First-principles data

crystal; symmetry; case; functional; remark; result
CdHgC4N4Se4; I-4; -; r2SCAN meta-GGA; -; "mean electronic relative permittivity 3.568; long-wavelength refractive index (mean over directions) 1.889; birefringence (extraordinary less ordinary index) -0.135"
ZnAlSbTe; R3m; uniaxial [1-100] strain of +2%, laterally clamped; DFT (PBEsol); doubtful; "mean electronic relative permittivity 10.65; long-wavelength refractive index (mean over directions) 3.263"
NaCd2InS4; I-42m; -; r2SCAN meta-GGA; -; "mean electronic relative permittivity 4.820; long-wavelength refractive index (mean over directions) 2.196"
Be2Mg2Se3Te; R3m; +1% strain applied along the [1-100] axis; DFT (PBEsol); doubtful; "mean electronic relative permittivity 5.918; long-wavelength refractive index (mean over directions) 2.433"